Simulation summary

crystal; space group; system; theory; remark; surface energy [J/m²]
Hf2PdN(001) slab; P4/nmm; -; r²SCAN; -; 1.89
TaMo2Te5I; Pmmn; (031) surface; r2SCAN+rVV10; perhaps lowered by a distortion; 0.26
Pd2GaSn3(10-14) slab; R-3m; -; r²SCAN; -; 0.63
LiRh2Al(331) slab; Fm-3m; -; r²SCAN; -; 2.03